r2SCAN+rVV10 run on NaSrGe2O6 in Fm-3m, (211) surface finished: surface energy σ = 0.9 J/m²
r2SCAN+rVV10 run on Si₃B₄O₁₂ in C2, (201) face finished: surface energy σ = 0.6 J/m²
r2SCAN+rVV10 run on ordered CuSe₀.₇₅S₀.₂₅ in P6₃/mmc, (101̄0) face finished: surface energy σ = 0.7 J/m²
DFT (r2SCAN) run on Ti₅Pt₃ in P6₃/mcm, (112̄0) face finished: surface energy σ = 2.2 J/m²
r2SCAN+rVV10 run on Cd₂Ge₂As₃P in C2, (111̄) face finished: surface energy σ = 0.7 J/m²
DFT (r2SCAN) run on 413 MAX phase AlTi₄N₃, (202̄1) face finished: surface energy σ = 2.4 J/m²
DFT (r2SCAN) run on C15 Laves phase BaPd₂ in Fd3̄m, (100) face finished: surface energy σ = 0.9 J/m²
DFT (r2SCAN) run on AgScO2 in P63/mmc, (20-21) surface (remark: may be polar) finished: surface energy σ = 1.1 J/m²
r2SCAN+U run on FeSbO₃ in Pnma, (001) face finished: surface energy σ = 0.2 J/m²
DFT (r2SCAN) run on YZn₃ in Pnma, (210) face finished: surface energy σ = 1.3 J/m²
DFT (r2SCAN) run on perovskite lanthanum scandate, (001) face finished: surface energy σ = 1.3 J/m²
DFT (r2SCAN) run on Sm₃Si₆N₁₁ in P4bm, (001) face (remark: may be polar) finished: surface energy σ = 2.2 J/m²
DFT (PBEsol) run on LiRh₂Ga₃ in P3̄m1, (011̄2) face finished: surface energy σ = 1.2 J/m²
r2SCAN+rVV10 run on NaGa₃SnP₄ in P3m1, (101̄6) face (remark: may be polar) finished: surface energy σ = 0.9 J/m²
DFT (r2SCAN) run on Nd2Cu3Zn3Ge3 in P-62m, (10-10) surface (remark: perhaps lowered by a distortion) finished: surface energy σ = 1.1 J/m²
r2SCAN+rVV10 run on InSbSe₃ in Pnma, (001) face finished: surface energy σ = 0.2 J/m²
DFT (r2SCAN) run on iridium trioxide in R3̄c, (101̄4) face finished: surface energy σ = 1.0 J/m²
DFT (PBEsol) run on DyScRhAg in F-43m, (111) surface finished: surface energy σ = 1.3 J/m²
r2SCAN+rVV10 run on chalcopyrite BeGeAs₂, (114) face (remark: may be polar) finished: surface energy σ = 1.2 J/m²
r2SCAN+rVV10 run on Cu₂VTe₂ in I4̄2d, (001) face finished: surface energy σ = 0.6 J/m²
DFT (r2SCAN) run on Li3Pd2Tl4 in P-3m1, (0001) surface finished: surface energy σ = 0.5 J/m²
DFT (r2SCAN) run on Sc₂Tc₃Ru in P6₃/mmc, (202̄3) face finished: surface energy σ = 2.5 J/m²
DFT (r2SCAN) run on Tl3PO4 in P63, (11-20) surface finished: surface energy σ = 0.2 J/m²
DFT (r2SCAN) run on Ca₆La₆ScGa₆Al₆Hf₆SbO₄₈ in P1, (011̄) face finished: surface energy σ = 1.3 J/m²